Computed values

Calculations on HfZrMoZn [P4mm] with DFT-PBEsol yield a bulk modulus B_0 of 132 GPa.
With vdW-DF-C09, we obtain for NaYSeTe [R3m, #160] a bulk modulus B_0 of 41 GPa.
With DFT-PBEsol, we obtain for cesium hexafluoroplatinate(IV) [Fm3̄m, #225] a bulk modulus B_0 of 17 GPa.
With DFT-HSE06, we obtain for IrRhZnSi [F4̄3m, #216] a bulk modulus B_0 of 253 GPa.
Calculations on CsKTe [P4₂/mmc, #131] with SG4 yield a bulk modulus B_0 of 12 GPa.
With PET-OMAD-S (machine-learned potential), we obtain for Ga3BNSb3 [Amm2] a bulk modulus B_0 of 71 GPa.
Calculations on Zr₃S₅Te [P3m1, #156] with optPBE-vdW yield a bulk modulus B_0 of 30 GPa.
Calculations on Rb₂AuI [R3m, #160] with DFT-PBEsol yield a bulk modulus B_0 of 11 GPa.
With PET-OMAD-S (machine-learned potential), we obtain for B5N3As2 [Imm2] a bulk modulus B_0 of 222 GPa.
Calculations on TaZnGaGe [I-4m2] with HISS yield a bulk modulus B_0 of 149 GPa.
Calculations on beta-CoGa with DFT-r2SCAN yield a bulk modulus B_0 of 201 GPa.
Calculations on Hg4SSe2Te [C2/m] with DFT-PBEsol yield a bulk modulus B_0 of 66 GPa.
With DFT-PBEsol, we obtain for CuCdAlSe3 [Cm] a bulk modulus B_0 of 64 GPa.
With PET-OMat-S (machine-learned potential), we obtain for Cd₃Zn₃S₄Te₂ [P3m1, #156] a bulk modulus B_0 of 50 GPa.
With DFT-PBEsol, we obtain for HfPdGe₂ [P4/mmm, #123] a bulk modulus B_0 of 143 GPa.
Calculations on ordered Ba₀.₇₅Sr₀.₂₅HN [Imm2, #44] with DFT-PBEsol yield a bulk modulus B_0 of 42 GPa.
With rVV10, we obtain for TiSn₃S₈ [P2/m, #10] a bulk modulus B_0 of 37 GPa.
With DFT-PBEsol, we obtain for ScHf₃Ti₂ [Amm2, #38] a bulk modulus B_0 of 102 GPa.
With PET-MAD-S 1.6 (machine-learned potential), we obtain for ordered ZrVSn₀.₂₅Ge₀.₇₅ [I4mm, #107] a bulk modulus B_0 of 132 GPa.
Calculations on ordered TiMnAl₀.₅Ga₁.₅ [I4mm, #107] with DFT-PBEsol yield a bulk modulus B_0 of 133 GPa.
Calculations on YLuV₂O₈ [I4̄m2, #119] with CHGNet 0.3.0 (machine-learned potential) yield a bulk modulus B_0 of 122 GPa.
Calculations on calcium tellurate [P2/c, #13] with PET-OMat-S (machine-learned potential) yield a bulk modulus B_0 of 96 GPa.
Calculations on BaCuBiSe₃ [P2₁/m, #11] with PET-MAD-S 1.6 (machine-learned potential) yield a bulk modulus B_0 of 40 GPa.
With DFT-PBEsol, we obtain for KNaIn2I4 [P2/m] a bulk modulus B_0 of 16 GPa.
Calculations on MgCdInBi [Pmmm] with vdW-DF-C09 yield a bulk modulus B_0 of 45 GPa.
With PET-OMat-S (machine-learned potential), we obtain for ZrNi2In3 [P6/mmm] a bulk modulus B_0 of 109 GPa.
With DFT-HSE06, we obtain for ordered Ba₁.₅Sr₀.₅HfS₄ [C2, #5] a bulk modulus B_0 of 30 GPa.
With PET-OMat-S (machine-learned potential), we obtain for GaAlNAs [P222₁, #17] a bulk modulus B_0 of 95 GPa.
Calculations on KTlH2I4 [I422] with PET-MAD-S 1.6 (machine-learned potential) yield a bulk modulus B_0 of 13 GPa.
Calculations on In₂Al₂NSb₃ [Pmm2, #25] with DFT-PBEsol yield a bulk modulus B_0 of 56 GPa.
With MACE-MPA-0 (machine-learned potential), we obtain for Zr₃V₃C₂N₄ [P3m1, #156] a bulk modulus B_0 of 244 GPa.
Calculations on ordered Au₂AgZn₀.₅Cd₀.₅ [I4/mmm, #139] with DFT-PBEsol yield a bulk modulus B_0 of 137 GPa.